Computed values

Compound, Symmetry, System, measured, Method, Remark, net spin moment [μB/atom]
trigonal CuCo, P3m1, in the RhCo lattice, -, DFT-r2SCAN, -, 0.92
CoPd, R-3m, "+2.25% uniaxial strain along [0001], other dimensions held", unstrained CoPd (phase not stated): saturation moment per atom = 1.16 μB, DFT-PBEsol, -, 1.09
monoclinic FePt3Ni2, P2/m, +1.6% (001) biaxial strain, -, DFT-PBEsol, -, 0.86
hexagonal Ba2Mn2Bi2O, P63/mmc, -, -, DFT-PBE, not the ground state, 1.38
tetragonal YMnAl, P4/nmm, in the YMnSi lattice, -, DFT-r2SCAN, -, 0.77
La4Mn3FeSi4, Pmm2, -, -, DFT-PBE, -, 0.44
orthorhombic Ir3Co, Cmmm, +2.25% (001) biaxial strain, -, DFT-PBEsol, -, 0.00
monoclinic KNi2O3, C2/m, -, -, PBE+U, -, 0.17